Relaxed structures from a DFT study of these cases:
- a Si dangling bond (backed by two O and one Si) with added O near the interface of SiO2 on Si0.75Ge0.25(110) strained to Si
- a Si dangling bond (backed by two O and one Si) near the interface of SiO2 on Si0.75Ge0.25(110) strained to Si

They can include metastable forms and reference structures, such as a clean host or a free molecule. Learned potentials proposed many of the starting structures, and made any amorphous part.

A periodic cell (Ge24H5O74Si128, charge -1), relaxed in r2SCAN:
231
Lattice="10.8886 0 0 0 11.5491 0 -0.1192 0.8476 31.2664" pbc="T T T"
Si 1.537 4.121 0.529
Si 8.014 6.108 0.511
Si 1.493 0.348 0.622
Si 7.96 2.193 0.583
Si 2.897 6.069 0.642
Si 2.926 2.217 0.743
Si 1.483 7.922 0.7
Si 2.735 9.909 0.704
Si 6.678 0.232 0.823
Si 6.713 4.171 0.778
Si 6.739 8.043 0.819
Si 8.104 9.935 0.797
Si 9.509 2.229 2.432
Si 0.043 4.145 2.444
Si 9.504 6.043 2.413
Si 0.018 0.328 2.513
Ge 0.031 7.963 2.604
Si 9.561 9.942 2.62
Si 4.045 6.057 2.691
Si 4.014 9.923 2.681
Si 5.378 0.267 2.756
Si 4.071 2.201 2.762
Ge 5.439 4.144 2.771
Ge 5.415 8 2.773
Si 1.253 0.289 4.544
Si 8.171 2.212 4.451
Si 1.293 4.174 4.487
Si 8.212 6.057 4.466
Si 6.792 0.307 4.609
Ge 2.635 2.218 4.627
Si 6.863 4.146 4.644
Si 2.682 6.057 4.592
Si 1.313 7.955 4.634
Ge 2.661 9.916 4.627
Ge 8.192 9.918 4.596
Si 6.831 7.957 4.66
Si 10.855 0.258 6.509
Ge 9.464 2.181 6.476
Ge -0.018 4.161 6.493
Si 5.473 4.157 6.547
Si 4.079 6.053 6.505
Si 9.496 6.099 6.456
Si 5.459 0.27 6.556
Ge 4.075 2.221 6.589
Si -0.024 7.99 6.569
Si 5.435 7.982 6.562
Si 4.08 9.91 6.566
Si 9.512 9.902 6.582
Ge 8.121 6.071 8.424
Ge 1.333 0.277 8.481
Si 6.78 0.273 8.496
Si 2.693 2.23 8.532
Si 8.117 2.198 8.47
Si 1.321 4.115 8.489
Si 6.766 4.112 8.493
Ge 2.707 6.058 8.478
Si 1.324 8.004 8.509
Si 6.74 8.013 8.522
Si 2.728 9.882 8.508
Si 8.139 9.906 8.502
Si 9.464 2.193 10.409
Si -0.031 4.091 10.423
Si 4.054 6.091 10.444
Ge 9.523 6.068 10.42
Si 9.491 9.904 10.433
Si 10.834 11.825 10.448
Si 3.994 2.208 10.472
Ge 5.402 4.133 10.462
Si 0 8.025 10.475
Si 5.412 7.991 10.475
Si 4.014 9.866 10.484
Ge 5.389 11.819 10.456
Si 8.102 2.196 12.343
Si 2.654 2.19 12.401
Si 1.292 4.106 12.372
Si 6.75 4.102 12.428
Ge 2.65 6.069 12.374
Ge 8.112 6.059 12.415
Si 6.711 7.992 12.438
Si 2.681 9.9 12.439
Ge 8.133 9.898 12.408
Si 1.317 11.806 12.373
Si 6.743 11.834 12.426
Si 1.275 8.021 12.473
Si 4.017 2.173 14.318
Ge 9.493 2.22 14.275
Si 5.383 4.079 14.345
Si -0.025 4.159 14.32
Ge 4.042 6.072 14.374
Si 9.495 6.067 14.356
Si 5.387 8.029 14.393
Si 3.985 9.911 14.424
Si 9.449 9.86 14.406
Ge -0.021 11.775 14.359
Si 5.379 11.822 14.353
Si 10.832 7.981 14.451
Si 1.392 4.109 16.199
Si 2.701 2.167 16.254
Ge 8.185 2.197 16.303
Si 6.705 4.086 16.272
Ge 8.049 6.048 16.257
Si 2.657 6.053 16.318
Si 8.045 9.903 16.295
Si 1.306 11.832 16.348
Si 6.736 11.835 16.275
Si 6.655 8.013 16.373
Si 2.663 9.906 16.429
Ge 1.198 7.973 16.548
Si 0.142 4.192 18.144
Si 4.029 2.175 18.19
Si 9.639 2.299 18.24
Si 5.364 4.087 18.208
Si 9.428 5.906 18.176
Si 3.997 5.997 18.234
Si 9.331 9.961 18.248
Si 5.428 11.841 18.226
Si 5.274 7.949 18.349
Si -0.069 11.77 18.283
Si 4.016 9.989 18.396
Si 10.516 7.948 18.526
H 3.118 2.163 19.373
O 8.582 2.677 19.443
O 8.504 5.395 19.442
O 1.029 4.346 19.537
O 6.289 3.995 19.563
O 3.082 5.986 19.596
O 8.431 10.213 19.6
O 0.846 11.504 19.621
O 6.395 11.884 19.556
O 6.175 7.696 19.706
O 3.171 10.308 19.778
Si 7.843 4.019 19.999
Si 1.907 5.333 20.492
Si 7.319 10.95 20.511
Si 1.795 10.614 20.594
Si 0.214 7.908 20.861
O 1.2 9.185 21.012
O 1.031 6.523 21.116
O 6.441 9.798 21.215
Si 6.23 8.185 21.257
O 7.97 3.976 21.573
O 7.969 11.904 21.631
O 2.533 4.481 21.698
O 9.919 8.063 21.909
O 1.964 11.47 21.935
O 4.784 7.979 21.989
O 7.337 7.354 22.054
O 3.059 2.096 22.67
O 4.951 3.942 22.666
Si 3.354 3.676 22.807
O 9.287 5.93 22.815
Si 8.625 4.506 22.953
Si 8.713 7.511 22.995
Si 7.614 0.746 23.166
Si 2.065 0.933 23.186
O 6.611 1.998 23.199
O 9.803 3.476 23.362
O 8.476 9.126 23.489
Si 4.565 8.195 23.578
O 0.662 1.571 23.676
Si 6.076 3.414 23.725
O 3.343 9.204 23.892
O 6.816 11.111 23.888
O 8.987 1.048 23.959
O 7.336 4.397 23.958
Si 10.142 2.147 24.199
O 2.916 4.078 24.327
O 4.167 6.765 24.252
O 5.918 8.738 24.256
Si 7.263 9.632 24.388
O 2.704 11.685 24.443
O 8.385 7.083 24.72
H 0.457 9.04 24.742
O 0.872 9.904 24.707
Si 2.458 10.141 24.877
O 5.305 3.264 25.154
Si 3.86 3.808 25.625
O 10.147 2.539 25.785
Si 3.705 6.691 25.8
O 2.125 7.038 25.924
O 7.644 9.837 25.963
Si 8.973 6.591 26.11
O 9.207 4.973 26.23
O 10.458 7.251 26.279
O 4.005 5.223 26.41
O 2.9 9.919 26.43
H 6.884 12.242 26.504
O 3.179 2.697 26.563
O 4.521 7.83 26.598
Si 9.505 3.53 26.886
Si 6.849 10.85 26.946
Si 0.963 7.07 27.038
O 5.327 10.358 27.079
Si 4.154 9.283 27.221
O 8.097 7.037 27.432
O 8.153 2.911 27.556
O 1.36 1.282 27.844
O 1.08 5.747 27.932
Si 2.634 2.253 27.995
O 1.178 8.288 28.07
O 10.497 3.66 28.175
O 7.485 10.756 28.444
O 9.844 11.998 28.559
O 9.743 9.387 28.692
O 3.768 1.468 28.85
O 2.167 3.559 28.839
Si 0.827 4.465 28.846
Si 7.464 6.613 28.85
O 3.933 8.966 28.802
Si 7.473 3.416 28.931
O 7.373 5.013 28.894
O 5.96 2.861 29.04
O 5.967 7.221 29.035
Si 0.504 12.123 29.006
Si 0.398 9.181 29.135
Si 8.944 10.745 29.079
O 1.109 10.635 29.23
Si 4.81 8.049 29.806
Si 4.847 2.068 29.891
O 8.358 7.041 30.169
O 8.329 2.964 30.255
O 0.598 1.354 30.43
O 0.534 4.884 30.389
O 3.81 7.046 30.613
O 0.427 8.548 30.623
O 8.888 10.842 30.691
O 5.579 0.911 30.753
H 3.563 10.764 30.833
O 4.053 3.042 30.917
O 5.537 9.047 30.853
H 5.589 5.048 30.955

A periodic cell (Ge24H5O74Si128, net moment 1 μB), relaxed in r2SCAN:
231
Lattice="10.8886 0 0 0 11.5491 0 -0.1192 0.8476 31.2664" pbc="T T T"
Si 1.537 4.117 0.521
Si 8.016 6.105 0.504
Si 1.494 0.346 0.611
Si 7.961 2.189 0.573
Si 2.899 6.064 0.635
Si 2.929 2.214 0.734
Si 1.484 7.92 0.691
Si 2.737 9.905 0.694
Si 6.677 0.23 0.817
Si 6.715 4.17 0.769
Si 6.738 8.042 0.813
Si 8.105 9.933 0.79
Si 9.509 2.227 2.424
Si 0.045 4.14 2.437
Si 9.505 6.041 2.408
Si 0.021 0.323 2.507
Ge 0.034 7.958 2.598
Si 9.562 9.94 2.614
Si 4.046 6.057 2.685
Si 4.013 9.922 2.674
Si 5.379 0.262 2.752
Si 4.07 2.2 2.756
Ge 5.443 4.139 2.763
Ge 5.419 7.995 2.77
Si 8.173 2.206 4.441
Si 1.253 0.289 4.537
Si 1.292 4.175 4.479
Si 8.215 6.053 4.457
Si 6.791 0.306 4.604
Ge 2.637 2.213 4.622
Si 6.863 4.146 4.64
Si 2.685 6.053 4.586
Si 1.312 7.955 4.628
Ge 2.665 9.91 4.622
Ge 8.195 9.914 4.59
Si 6.831 7.958 4.658
Si 9.495 6.1 6.45
Si 10.857 0.251 6.503
Ge 9.463 2.182 6.469
Ge -0.016 4.154 6.486
Si 5.475 4.152 6.542
Si 4.077 6.053 6.501
Si 5.461 0.265 6.553
Ge 4.074 2.221 6.585
Si -0.021 7.985 6.566
Si 5.438 7.976 6.561
Si 4.079 9.91 6.564
Si 9.51 9.902 6.578
Ge 8.125 6.065 8.419
Ge 1.329 0.279 8.478
Si 6.778 0.275 8.494
Si 2.696 2.225 8.529
Si 8.121 2.192 8.465
Si 1.318 4.117 8.486
Si 6.765 4.114 8.489
Ge 2.709 6.053 8.475
Si 1.321 8.006 8.51
Si 6.739 8.015 8.522
Si 2.729 9.878 8.507
Si 8.142 9.901 8.501
Si 9.462 2.194 10.407
Si -0.029 4.086 10.421
Si 4.051 6.094 10.443
Ge 9.52 6.07 10.421
Si 9.488 9.906 10.436
Si 10.837 11.82 10.449
Si 3.992 2.211 10.472
Ge 5.405 4.128 10.459
Si 0.002 8.02 10.477
Si 5.414 7.987 10.475
Si 4.009 9.87 10.487
Ge 5.392 11.814 10.456
Si 8.103 2.193 12.343
Si 2.656 2.186 12.404
Si 1.29 4.109 12.372
Si 6.747 4.106 12.43
Ge 2.653 6.065 12.374
Ge 8.112 6.056 12.414
Si 6.708 7.996 12.441
Si 2.682 9.896 12.445
Ge 8.133 9.896 12.411
Si 1.313 11.81 12.376
Si 6.738 11.839 12.43
Si 1.273 8.024 12.477
Si 4.013 2.176 14.324
Ge 9.488 2.225 14.278
Si 5.383 4.076 14.348
Si -0.024 4.157 14.321
Ge 4.039 6.075 14.378
Si 9.491 6.071 14.359
Si 5.389 8.026 14.397
Si 3.982 9.913 14.432
Si 9.446 9.864 14.412
Ge -0.021 11.773 14.364
Si 5.379 11.819 14.36
Si -0.054 7.979 14.455
Si 1.388 4.113 16.203
Si 2.701 2.167 16.262
Ge 8.186 2.196 16.307
Si 6.7 4.089 16.277
Ge 8.048 6.046 16.259
Si 2.656 6.053 16.321
Si 8.046 9.901 16.301
Si 6.734 11.838 16.28
Si 6.653 8.016 16.38
Si 2.662 9.906 16.434
Si 1.303 11.836 16.353
Ge 1.193 7.977 16.556
Si 4.026 2.175 18.198
Si 9.636 2.302 18.248
Si 5.361 4.087 18.217
Si 0.141 4.194 18.152
Si 9.426 5.91 18.182
Si 3.993 6.001 18.239
Si 5.431 11.842 18.234
Si 9.33 9.963 18.258
Si -0.069 11.771 18.292
Si 5.274 7.95 18.358
Si 4.015 9.991 18.403
Si 10.517 7.948 18.533
H 3.111 2.157 19.379
O 8.573 2.681 19.44
O 8.499 5.397 19.439
O 1.03 4.349 19.539
O 6.285 4.001 19.569
O 3.075 5.991 19.595
O 8.428 10.212 19.602
O 0.85 11.506 19.622
O 6.4 11.887 19.556
O 6.175 7.699 19.709
O 3.171 10.312 19.78
Si 7.84 4.023 20.008
Si 1.907 5.335 20.502
Si 7.319 10.952 20.52
Si 1.797 10.617 20.603
Si 0.215 7.911 20.874
O 1.204 9.186 21.008
O 1.027 6.524 21.12
O 6.435 9.8 21.213
Si 6.227 8.187 21.265
O 7.978 3.98 21.576
O 7.972 11.907 21.632
O 2.54 4.481 21.698
O 9.914 8.071 21.908
O 1.967 11.474 21.938
O 4.779 7.981 21.988
O 7.336 7.355 22.054
O 3.066 2.097 22.667
O 4.956 3.946 22.668
Si 3.361 3.677 22.811
O 9.29 5.936 22.813
Si 8.631 4.511 22.96
Si 8.71 7.514 23.002
Si 7.619 0.751 23.17
Si 2.072 0.938 23.191
O 6.619 2.005 23.198
O 9.809 3.481 23.364
O 8.473 9.129 23.491
Si 4.56 8.198 23.579
O 0.67 1.578 23.675
Si 6.081 3.418 23.728
O 3.335 9.203 23.891
O 6.818 11.117 23.889
O 8.994 1.05 23.957
O 7.34 4.403 23.961
Si 10.149 2.15 24.2
O 2.92 4.078 24.329
O 4.168 6.766 24.252
O 5.914 8.745 24.25
Si 7.259 9.636 24.39
O 2.71 11.687 24.445
O 8.385 7.084 24.719
O 0.868 9.916 24.704
H 0.444 9.057 24.756
Si 2.455 10.144 24.877
O 5.309 3.265 25.156
Si 3.865 3.81 25.628
O 10.153 2.538 25.785
Si 3.708 6.691 25.8
O 2.127 7.036 25.924
O 7.637 9.838 25.966
Si 8.976 6.591 26.108
O 9.21 4.973 26.227
O 10.459 7.253 26.28
O 4.01 5.224 26.412
O 2.894 9.918 26.431
H 6.881 12.245 26.509
O 3.182 2.7 26.566
O 4.521 7.833 26.599
Si 9.508 3.53 26.882
Si 6.842 10.852 26.948
Si 0.965 7.069 27.037
O 5.32 10.364 27.085
Si 4.15 9.285 27.219
O 8.098 7.035 27.43
O 8.153 2.912 27.55
O 1.361 1.28 27.841
O 1.081 5.747 27.935
Si 2.634 2.252 27.994
O 1.179 8.287 28.07
O 10.495 3.658 28.176
O 7.481 10.755 28.447
O 9.842 11.997 28.554
O 9.741 9.385 28.693
O 2.165 3.554 28.845
Si 0.826 4.463 28.842
Si 7.465 6.611 28.845
O 3.93 8.965 28.802
O 3.765 1.465 28.853
Si 7.475 3.415 28.924
O 7.375 5.011 28.903
O 5.963 2.857 29.04
O 5.97 7.219 29.037
Si 0.503 12.121 29
Si 0.396 9.179 29.131
Si 8.942 10.744 29.073
O 1.106 10.633 29.236
Si 4.809 8.047 29.8
Si 4.849 2.065 29.885
O 8.36 7.043 30.168
O 8.332 2.959 30.251
O 0.594 1.352 30.427
O 0.531 4.881 30.388
O 3.812 7.041 30.611
O 0.426 8.543 30.622
O 8.89 10.844 30.688
O 5.577 0.906 30.752
H 3.57 10.763 30.828
O 4.061 3.04 30.919
O 5.531 9.042 30.855
H 5.585 5.044 30.953

A periodic cell (Ge24H5O74Si128, charge -1), relaxed in r2SCAN:
231
Lattice="10.8886 0 0 0 11.5491 0 -0.1192 0.8476 31.2664" pbc="T T T"
Si 1.506 4.14 0.525
Si 1.477 0.367 0.64
Si 7.929 2.172 0.615
Si 2.887 6.079 0.63
Si 7.958 6.096 0.716
Si 1.468 7.925 0.659
Si 2.709 9.919 0.704
Si 6.617 0.235 0.835
Si 2.896 2.242 0.76
Si 6.677 4.147 0.849
Si 8.057 9.95 0.82
Si 6.7 8.057 0.892
Si 9.489 2.231 2.448
Si -0.001 0.335 2.528
Si 0.024 4.148 2.455
Si 9.496 6.047 2.516
Ge 0.012 7.978 2.576
Si 9.537 9.954 2.623
Si 4.024 6.059 2.689
Si 3.972 9.933 2.695
Si 5.338 0.271 2.773
Si 4.032 2.203 2.784
Ge 5.398 4.135 2.819
Ge 5.368 8.016 2.819
Si 8.154 2.216 4.46
Si 1.276 4.177 4.491
Si 8.19 6.064 4.523
Si 1.227 0.294 4.558
Si 6.774 0.312 4.608
Ge 2.605 2.219 4.646
Si 2.659 6.064 4.583
Si 1.292 7.965 4.612
Ge 2.632 9.926 4.639
Ge 8.175 9.926 4.6
Si 6.847 4.147 4.667
Si 6.812 7.968 4.679
Si 10.836 0.264 6.516
Ge 9.452 2.187 6.479
Ge 10.856 4.166 6.494
Si 4.067 6.06 6.489
Si 9.487 6.106 6.485
Si 5.448 0.276 6.554
Ge 4.065 2.225 6.591
Si 5.458 4.162 6.556
Si 5.42 7.99 6.57
Si 10.853 7.998 6.552
Si 4.069 9.918 6.563
Si 9.498 9.907 6.579
Ge 8.113 6.077 8.438
Ge 1.329 0.283 8.473
Si 6.777 0.28 8.486
Si 2.688 2.236 8.529
Si 8.111 2.205 8.466
Si 1.319 4.12 8.477
Si 6.761 4.119 8.491
Ge 2.7 6.065 8.457
Si 1.323 8.012 8.479
Si 6.735 8.02 8.518
Si 2.723 9.891 8.5
Si 8.133 9.912 8.496
Si 10.838 0.284 10.437
Si 9.471 2.199 10.395
Si -0.027 4.097 10.408
Ge 5.401 4.139 10.449
Si 4.057 6.097 10.412
Ge 9.529 6.075 10.415
Si 0.004 8.033 10.438
Si 9.497 9.913 10.415
Ge 5.39 11.827 10.44
Si 3.998 2.215 10.461
Si 5.411 7.999 10.459
Si 4.019 9.876 10.467
Si 8.111 2.202 12.324
Si 1.303 4.109 12.349
Ge 2.658 6.073 12.333
Si 2.666 2.196 12.39
Si 6.763 4.106 12.4
Ge 8.12 6.065 12.402
Si 1.293 8.031 12.415
Si 6.725 8.002 12.406
Si 2.694 9.912 12.418
Ge 8.143 9.909 12.386
Si 1.33 11.816 12.353
Si 6.755 11.843 12.399
Si 4.038 2.175 14.301
Ge 9.5 2.222 14.255
Si 5.406 4.079 14.311
Si -0.018 4.157 14.289
Ge 4.074 6.072 14.31
Si 9.517 6.075 14.33
Si 5.404 8.039 14.348
Ge -0.004 11.791 14.335
Si 5.41 11.833 14.328
Si -0.041 7.996 14.368
Si 4.012 9.931 14.394
Si 9.47 9.877 14.375
Si 2.739 2.171 16.247
Si 1.411 4.096 16.151
Si 6.749 4.085 16.223
Si 2.67 6.037 16.22
Ge 8.081 6.05 16.236
Ge 8.215 2.195 16.297
Si 6.688 8.027 16.31
Si 8.079 9.909 16.271
Si 6.759 11.836 16.257
Si 1.308 11.857 16.332
Ge 1.273 7.992 16.395
Si 2.687 9.954 16.387
Si 5.425 4.12 18.149
Si 0.205 4.17 18.119
Si 9.506 5.903 18.126
Si 4.034 6.004 18.094
Si 4.087 2.204 18.181
Si 9.658 2.315 18.248
Si 5.235 7.99 18.208
Si 9.364 9.946 18.23
Si 5.478 11.863 18.226
Si 10.64 7.944 18.312
Si -0.065 11.777 18.278
Si 4.015 10.037 18.37
H 3.185 2.202 19.37
O 8.609 5.456 19.437
O 8.628 2.741 19.462
O 6.352 4.099 19.506
O 1.141 4.289 19.488
O 3.163 5.985 19.482
O 6.497 11.906 19.519
O 6.083 7.697 19.579
O 8.459 10.141 19.589
O 0.854 11.498 19.612
O 3.172 10.311 19.772
Si 7.894 4.1 19.984
Si 2.061 5.271 20.413
Si 7.351 10.919 20.493
Si 0.395 7.811 20.556
Si 1.788 10.596 20.586
O 1.172 6.466 21.03
O 1.196 9.147 20.978
Si 6.154 8.189 21.118
O 6.372 9.792 21.103
O 9.875 7.802 21.311
O 7.979 4.101 21.563
O 2.779 4.448 21.584
O 8.012 11.771 21.677
O 7.35 7.334 21.752
O 4.789 7.915 21.942
O 1.854 11.382 21.98
O 3.035 2.01 22.507
Si 8.799 7.444 22.46
O 5.103 3.607 22.649
Si 3.482 3.546 22.713
Si 8.611 4.448 23.005
O 9.125 5.97 23.06
Si 2.069 0.908 23.175
O 9.882 3.491 23.279
Si 7.75 11.951 23.296
O 6.607 1.565 23.45
O 8.818 8.679 23.481
Si 4.658 8.134 23.555
O 0.736 1.617 23.744
Si 6.134 3.058 23.802
O 9.117 1.011 23.926
O 3.521 9.245 23.868
O 7.394 4.06 24.005
H 0.549 9.485 23.994
O 7.327 10.596 23.968
Si 10.179 2.18 24.19
O 3.013 3.975 24.21
O 4.122 6.733 24.197
O 6.068 8.539 24.156
O 2.767 11.677 24.405
Si 7.604 8.961 24.613
O 1.021 9.695 24.802
Si 2.58 10.122 24.852
O 5.302 3.089 25.199
O 7.889 7.322 25.261
Si 3.869 3.73 25.573
O 10.082 2.655 25.749
Si 3.684 6.638 25.752
O 2.108 6.976 25.896
O 7.892 9.626 26.116
O 9.006 5.042 26.234
O 10.409 7.205 26.192
O 4.011 5.159 26.322
Si 8.87 6.68 26.319
H 7.048 12.088 26.307
O 2.998 9.93 26.408
O 3.09 2.688 26.514
O 4.515 7.752 26.572
Si 9.424 3.619 26.871
O 5.462 10.237 26.923
Si 6.991 10.734 26.857
Si 0.916 7.136 26.965
Si 4.245 9.238 27.166
O 8.125 2.936 27.588
O 8.374 7.058 27.824
O 1.294 1.353 27.861
O 1.128 8.426 27.914
Si 2.577 2.314 27.978
O 1.032 5.907 28.005
O 10.455 3.79 28.123
O 7.466 10.821 28.428
O 9.808 12.053 28.604
O 9.723 9.446 28.726
O 3.714 1.539 28.842
O 2.131 3.654 28.776
Si 0.789 4.564 28.824
O 4.037 8.979 28.762
Si 7.462 3.405 28.982
O 7.384 5.001 29.045
Si 0.471 12.172 29.03
O 5.938 2.875 29.067
Si 7.537 6.595 29.085
O 6.038 7.222 29.147
Si 0.396 9.234 29.077
Si 8.906 10.791 29.098
O 1.096 10.69 29.234
Si 4.836 8.063 29.828
Si 4.799 2.102 29.896
O 8.309 2.906 30.295
O 0.501 4.893 30.394
O 8.389 7.001 30.421
O 0.578 1.395 30.457
O 0.498 8.53 30.535
O 3.787 7.074 30.593
O 8.827 10.868 30.712
O 5.508 0.936 30.77
H 3.545 10.779 30.84
O 4.011 3.082 30.922
O 5.51 9.055 30.915
H 5.563 5.085 31.021

A periodic cell (Ge24H5O74Si128, charge -1), relaxed in r2SCAN:
231
Lattice="10.8886 0 0 0 11.5491 0 -0.1192 0.8476 31.2664" pbc="T T T"
Si 1.525 4.119 0.531
Si 8.002 6.108 0.502
Si 1.485 0.353 0.619
Si 7.95 2.193 0.588
Si 2.883 6.068 0.642
Si 2.919 2.22 0.744
Si 1.472 7.923 0.682
Si 2.724 9.911 0.697
Si 6.667 0.233 0.824
Si 6.704 4.172 0.775
Si 6.726 8.044 0.808
Si 8.092 9.937 0.794
Si 9.499 2.23 2.434
Si 0.032 4.146 2.444
Si 9.494 6.045 2.406
Si 0.009 0.329 2.51
Ge 0.021 7.965 2.591
Si 9.55 9.943 2.616
Si 4.035 6.06 2.688
Si 4.003 9.924 2.676
Si 5.368 0.267 2.757
Si 4.064 2.203 2.762
Ge 5.43 4.147 2.769
Ge 5.406 8.002 2.765
Si 1.245 0.291 4.54
Si 8.162 2.213 4.45
Si 1.284 4.177 4.484
Si 8.204 6.06 4.46
Si 6.784 0.308 4.608
Ge 2.625 2.221 4.625
Si 6.856 4.149 4.641
Si 2.674 6.06 4.589
Si 1.303 7.957 4.624
Ge 2.652 9.917 4.622
Ge 8.184 9.92 4.594
Si 6.822 7.96 4.654
Si 10.848 0.26 6.505
Ge 9.457 2.183 6.474
Ge -0.026 4.164 6.49
Si 5.466 4.16 6.544
Si 4.071 6.056 6.502
Si 9.489 6.102 6.45
Si 5.45 0.272 6.554
Ge 4.067 2.224 6.585
Si 5.428 7.984 6.557
Si 10.858 7.993 6.563
Si 4.072 9.912 6.561
Si 9.505 9.904 6.578
Ge 8.115 6.074 8.419
Ge 1.326 0.28 8.476
Si 6.773 0.276 8.493
Si 2.687 2.233 8.529
Si 8.111 2.201 8.467
Si 1.315 4.118 8.486
Si 6.76 4.116 8.489
Ge 2.7 6.061 8.475
Si 1.317 8.007 8.504
Si 6.734 8.016 8.517
Si 2.722 9.885 8.505
Si 8.133 9.909 8.499
Si 9.459 2.196 10.405
Si -0.037 4.094 10.419
Si 4.049 6.095 10.44
Ge 9.517 6.072 10.415
Si 9.486 9.907 10.429
Si 10.829 11.829 10.444
Si 3.989 2.212 10.468
Ge 5.397 4.137 10.458
Si -0.005 8.028 10.471
Si 5.407 7.994 10.471
Si 4.009 9.869 10.481
Ge 5.384 11.822 10.452
Si 8.098 2.199 12.34
Si 2.65 2.194 12.398
Si 1.288 4.11 12.367
Si 6.746 4.107 12.424
Ge 2.646 6.073 12.371
Ge 8.108 6.063 12.411
Si 6.707 7.996 12.433
Si 2.677 9.903 12.437
Ge 8.13 9.902 12.405
Si 1.313 11.81 12.368
Si 6.739 11.838 12.422
Si 1.271 8.025 12.47
Si 4.015 2.177 14.314
Ge 9.491 2.224 14.27
Si 5.38 4.084 14.341
Si -0.027 4.164 14.315
Si 5.376 11.825 14.349
Ge 4.038 6.077 14.371
Si 9.493 6.072 14.352
Si 5.383 8.033 14.388
Si 3.981 9.914 14.422
Si 9.446 9.864 14.402
Ge -0.024 11.778 14.354
Si 10.83 7.985 14.451
Si 2.699 2.172 16.25
Si 1.391 4.115 16.194
Ge 8.183 2.201 16.297
Si 6.704 4.09 16.268
Si 2.657 6.059 16.318
Ge 8.047 6.053 16.252
Si 8.041 9.906 16.29
Si 1.305 11.836 16.342
Si 6.734 11.839 16.268
Si 6.651 8.017 16.368
Si 2.662 9.91 16.43
Ge 1.196 7.978 16.551
Si 0.14 4.195 18.137
Si 4.027 2.18 18.184
Si 9.637 2.301 18.233
Si 5.364 4.091 18.204
Si 9.427 5.909 18.173
Si 4 6.002 18.233
Si 9.327 9.964 18.244
Si 5.431 11.85 18.22
Si 5.277 7.955 18.349
Si 10.817 11.772 18.274
Si 4.021 9.997 18.396
Si 10.51 7.952 18.533
H 3.117 2.166 19.369
O 8.582 2.678 19.438
O 8.501 5.396 19.435
O 1.031 4.342 19.528
O 6.401 11.899 19.548
O 6.288 3.993 19.56
O 3.083 5.985 19.594
O 8.431 10.218 19.598
O 0.843 11.498 19.612
O 6.192 7.706 19.698
O 3.179 10.326 19.781
Si 7.843 4.019 19.994
Si 1.908 5.329 20.485
Si 7.318 10.961 20.504
Si 1.797 10.618 20.587
Si 0.221 7.908 20.87
O 1.217 9.182 21.01
O 1.028 6.517 21.107
Si 6.247 8.196 21.249
O 6.434 9.812 21.205
O 7.976 3.98 21.566
O 7.975 11.908 21.626
O 2.529 4.476 21.693
O 1.927 11.466 21.94
O 7.373 7.388 22.04
O 4.805 7.969 21.979
O 9.972 8.088 21.969
O 3.056 2.092 22.656
O 4.948 3.939 22.655
Si 3.352 3.674 22.8
O 9.289 5.939 22.806
Si 8.623 4.516 22.948
Si 8.729 7.524 23.016
Si 7.617 0.75 23.161
Si 2.061 0.94 23.183
O 6.621 2.007 23.189
O 9.795 3.481 23.364
O 8.491 9.146 23.504
Si 4.575 8.196 23.566
O 0.659 1.575 23.679
Si 6.075 3.418 23.715
O 7.325 4.413 23.943
O 3.359 9.221 23.855
O 6.814 11.118 23.882
O 8.993 1.043 23.952
H 0.42 9.554 23.993
Si 10.137 2.155 24.201
O 4.166 6.771 24.241
O 5.927 8.739 24.246
O 2.917 4.069 24.322
Si 7.263 9.642 24.393
O 2.693 11.675 24.429
O 8.381 7.09 24.714
O 0.893 9.73 24.811
Si 2.458 10.124 24.859
O 5.305 3.254 25.141
Si 3.865 3.805 25.62
O 10.14 2.538 25.786
Si 3.703 6.689 25.79
O 2.123 7.012 25.915
O 7.63 9.852 25.969
Si 8.949 6.576 26.109
O 9.135 4.95 26.204
O 10.435 7.186 26.314
O 4.025 5.222 26.395
O 2.896 9.925 26.412
H 6.853 12.251 26.506
O 3.18 2.701 26.562
O 4.513 7.835 26.585
Si 9.49 3.533 26.882
Si 0.962 7.083 27.026
Si 6.83 10.86 26.954
O 5.313 10.358 27.093
Si 4.139 9.282 27.215
O 8.057 7.03 27.418
O 8.159 2.89 27.572
O 1.348 1.297 27.84
Si 2.627 2.263 27.994
O 1.122 5.796 27.978
O 1.169 8.332 28.022
O 10.498 3.711 28.149
O 7.475 10.775 28.448
O 9.835 12.012 28.559
O 9.732 9.4 28.69
O 2.162 3.57 28.835
Si 0.831 4.492 28.844
Si 7.443 6.605 28.842
O 3.912 8.955 28.794
O 3.756 1.473 28.851
Si 7.47 3.408 28.937
O 7.367 5.004 28.892
O 5.956 2.853 29.044
O 5.944 7.205 29.033
Si 0.496 12.136 29.004
Si 0.393 9.194 29.112
Si 8.935 10.758 29.078
O 1.1 10.649 29.229
Si 4.792 8.043 29.8
Si 4.837 2.069 29.892
O 8.34 7.042 30.158
O 8.326 2.962 30.263
O 0.591 1.367 30.428
O 0.521 4.875 30.394
O 3.796 7.043 30.614
O 0.436 8.543 30.594
O 8.881 10.852 30.691
O 5.563 0.911 30.758
O 5.524 9.044 30.841
H 3.555 10.767 30.828
O 4.045 3.046 30.917
H 5.58 5.044 30.952
